## α-aluminum fluoride [R-3c], (10-10) facet, slab thickness = 4.3 Å
PBE results
remark: doubtful: it includes the strain energy of another functional's geometry
γ_surf: 0.58 J m⁻²

## iridium
r2SCAN results
near-Fermi-level density of states (DOS, window half-width ≈ 0.4 eV): 0.830 states/eV per atom

## SnPtSe4 [P-3m1]
rVV10 results
near-Fermi-level density of states (DOS, window half-width ≈ 0.4 eV): 0.237 states/eV per atom

## galena (PbS) [Fm-3m], As substituting for S, 1 in 16
PBE results
ΔE_sub: 1.66 eV

## LaN3O6 [R3m], Hf at the La position, 1 in every 5 substituted
PBEsol results
lattice parameter along the a axis: 10.18 angstrom
lattice constant c: 4.149 angstrom
mean distance between the dopant and its 9 nearest neighbours: 2.287 angstrom
volume change per atom: -5.538 %

## tetragonal Ba122 [I4/mmm], (101) facet, slab thickness = 3.8 Å
PET-OMat-S (machine-learned potential) results
γ_surf: 0.82 J m⁻²

## β-Ga2Se3 [Cc], (010) surface, 17.5 Å film
HSE06@PBE results
calculated bandgap energy: 2.14 eV
observed: bulk Ga2Se3 (β, Cc): band gap 1.98 eV (300 K, indirect, optical absorption)

## LiAuO [I4/mmm], (100) facet, slab thickness = 4.6 Å
PET-OMat-S (machine-learned potential) results
γ_surf: 1.46 J m⁻²